DFT results

Task: estimate the PET-MAD-S 1.6 (machine-learned potential) result for ordered NiS0.5Se0.5 (P-6m2) (under 1.5 GPa pressure).
Answer: volume 14.0 Å³/atom